formula	symmetry	system	functional	remark	apparent carrier concentration from the magnitude of the mean Hall coefficient at 295 K [×10²² cm⁻³]	Hall mobility at 295 K divided by the mean free path in nm [cm²/(V s)]
MgAl2Si2	P-3m1	structure optimized with r2SCAN	r2SCAN + Boltzmann transport with a constant mean free path	this method missed its lab check; the bands' parts of the mean Hall coefficient nearly cancel, so unequal scattering could change even its sign	0.457	2.02
TaSe3	P21/m	r2SCAN structure, axes b < a < c	HSE06 + Boltzmann transport with a constant mean free path	the same calculation in r2SCAN missed its lab check; without dispersion, so weakly bound layers or chains may lie too far apart; its Fermi surface is small, so slight doping could change this greatly; the mean Hall coefficient's sign depends on the scattering that is assumed; so anisotropic that a polycrystal's value can lie far from the mean	0.0273	3.16
RhSn4	I41/acd	r2SCAN structure	PBEsol + Boltzmann transport with a constant mean free path	the same calculation in r2SCAN missed its lab check	3.35	0.886
Hf2In5	P4/mbm	r2SCAN structure	PBEsol + Boltzmann transport with a constant mean free path	the same calculation in r2SCAN missed its lab check; so anisotropic that a polycrystal's value can lie far from the mean	0.836	3.47
PdBi2	I4/mmm	r2SCAN structure	r2SCAN with spin–orbit coupling + Boltzmann transport with a constant mean free path	the same calculation in r2SCAN missed its lab check; without dispersion, so weakly bound layers or chains may lie too far apart; the lattice has imaginary phonons at 295 K in one or more functionals	1.16	3.44
Ru3Al2B2	Cmmm	r²SCAN meta-GGA geometry, axes labelled b, a, c from longest to shortest	r2SCAN + Boltzmann transport with a constant mean free path	this method missed its lab check; the bands' parts of the mean Hall coefficient nearly cancel, so unequal scattering could change even its sign	12.9	0.333
LuPdGa	Pnma	r2SCAN-optimized geometry with lattice parameters b < a < c	r2SCAN with spin–orbit coupling + Boltzmann transport with a constant mean free path	the same calculation in r2SCAN missed its lab check; may not be converged; so anisotropic that a polycrystal's value can lie far from the mean	38.0	0.117
LaIr2B2C	I4/mmm	structure optimized with r2SCAN	PBEsol + Boltzmann transport with a constant mean free path	the same calculation in r2SCAN missed its lab check	1.96	2.51
PuNi3-type YIr3	-	structure optimized with r2SCAN	PBEsol + Boltzmann transport with a constant mean free path	the same calculation in r2SCAN missed its lab check	7.38	0.598
KBi2	Fd-3m	structure optimized with r2SCAN	PBEsol + Boltzmann transport with a constant mean free path	the same calculation in r2SCAN missed its lab check; without dispersion, so weakly bound layers or chains may lie too far apart	8.58	0.494
SrZn2Ge2	I4/mmm	structure optimized with r2SCAN	r2SCAN with spin–orbit coupling + Boltzmann transport with a constant mean free path	the same calculation in r2SCAN missed its lab check	1.55	1.33
LiIr3	Imm2	relaxed using the r2SCAN functional, a the shortest axis and b the longest	PBEsol + Boltzmann transport with a constant mean free path	the same calculation in r2SCAN missed its lab check	4.44	1.83